Simulation summary

interstitial O defect in the near-interface region of an amorphous HfO2/monolayer MoS2 stack, 0.1 Å into the monolayer MoS2 from interface 2, bonded to 3 Hf at charge +2, bonded to 3 Hf at charge -2 by HSE06+D3(BJ) (remark: one site in one model; includes a wider rearrangement of the stack; the defect moves or rebonds away from this site; this method missed its lab check) → ε(+2/0) − E_VBM (monolayer MoS2) 0.61 eV, depth of the (+2/0) trap level below the conduction band edge of monolayer MoS2 1.51 eV, +2/0 trap level above the valence band edge of amorphous HfO2 1.51 eV, trap depth below the conduction band of amorphous HfO2, +2/0 transition 4.04 eV
V_O near the a-Al2O3/1L-MoS2 interface, site in the amorphous Al2O3 film, 2.6 Å off interface 2, CN = 3 (Al) by TASK (remark: one site in one model; one charge is only metastable; the same calculation in HSE06 missed its lab check) → ε(+1/0) − E_VBM (monolayer MoS2) 2.12 eV